Simulation summary

Task: estimate the HISS+SOC result for the (110) surface of CdSiP2 [I-42d] (18.0 Å film).
Answer: ionization energy 6.20 eV

Task: estimate the GGA-PBEsol result for Cs2MoOBr5(100) [I4mm] (film thickness 3.7 Å).
Answer: ionization energy 5.24 eV

Task: estimate the GGA-PBEsol result for the (11-20) surface of barium tin telluride (Ba2SnTe3) [P-3m1] (film thickness 7.1 Å).
Answer: ionization energy 3.60 eV

Task: estimate the r²SCAN+rVV10 result for a nanosheet of Hf3S3Se2Te [R3] (1-layer slab).
Answer: ionization energy 5.71 eV

Q: What does HSE12 give for the (11-20) surface of ZnHfN2 [P3m1] (4.8 Å film)?
A: The ionization energy is 4.90 eV.

Task: estimate the HISS result for Cd5S3Se2(100) [Imm2] (film thickness 8.4 Å).
Answer: ionization energy 6.80 eV

Task: estimate the GGA-PBEsol result for the (101) surface of Sr3Ga2O6 [I4/mmm] (3.8 Å film).
Answer: ionization energy 5.23 eV

Q: What does DFT-LDA give for a nanosheet of beta-InSe [P63/mmc] (2-layer slab)?
A: The ionization energy is 5.81 eV.

Q: What does r²SCAN+rVV10 give for a nanosheet of Hf2S3Se [P21/m] (3-layer slab)?
A: The ionization energy is 6.33 eV.

Task: estimate the HSE result for the (010) surface of AgCdInS3 [Cm] (4.1 Å film).
Answer: ionization energy 6.30 eV

Q: What does GGA-PBEsol give for the (100) surface of BaGaAl [P4/nmm] (4.4 Å film)?
A: The ionization energy is 2.78 eV.

Task: estimate the MVS result for a sheet of MoSSe [Pnnm] (3 layers).
Answer: ionization energy 5.53 eV

Task: estimate the r²SCAN+D3(BJ) result for a nanosheet of scandium tantalum sulfide (ScTaS4) [P2/m] (1-layer slab).
Answer: ionization energy 6.37 eV

Q: What does vdW-DF2 give for the (110) surface of yttrium silver tin telluride (YAgSnTe3) [P21/m] (film thickness 7.6 Å)?
A: The ionization energy is 5.22 eV.

Q: What does r²SCAN give for the (001) surface of lead aluminum titanium oxide (PbAl2TiO6) [C2/c] (film thickness 8.3 Å)?
A: The ionization energy is 6.05 eV.

Q: What does HISS give for a (001)-cut slab of GeO2 (ca. 10 Å thick, outermost oxygen exchanged for sulfur)?
A: The ionization energy is 6.03 eV.